Computed values

GGA-PBEsol predicts that rhombohedral WTiSr2BaO8 (R3m, #160) has a mass density of 5.528 g/cc, an average nearest-neighbor distance of 1.953 Å, a lattice parameter a of 5.838 Å, a unit-cell parameter c of 20.52 Å and an average of the 4 shortest interatomic distances from the W site of 1.785 Å.